[r2SCAN] diamond-cubic germanium, interstitial oxygen atom complexed with a substitutional nitrogen impurity, charge state 0, C1 symmetry, experimental lattice parameters (remark: the cell may be too small): ⟨d(O–Ge)⟩ (defect O, 2 neighbors, 64-site cell, 1 k-point) = 1.776 angstrom, ⟨d(N–Ge)⟩ (defect N, 3 neighbors, 64-site cell, 1 k-point) = 1.958 angstrom, total spin moment m_spin = 1 μ_B